formula	case	theory	remark	vacancy binding energy, E_b, with a neighbouring Ru vacancy (positive if attractive) [eV]
Sb at an Ru site in a-Ru37Ta37N26	mean over sites	r²SCAN	not checked against measurements; a learned potential made the glass; only 1 site gave a value; sites were chosen for an easy hop of the host's atom	-0.11
Zr on Ru's site in amorphous Ru50Zr50	mean over sites	RPBE on r2SCAN geometries	not checked against measurements; a learned potential made the glass; only 2 sites gave a value; sites were chosen for an easy hop of the host's atom	-0.22
Zn at an Ru site in a-Ru37Ta37N26	mean over sites	r²SCAN	not checked against measurements; a learned potential made the glass; only 1 site gave a value; sites were chosen for an easy hop of the host's atom	-0.08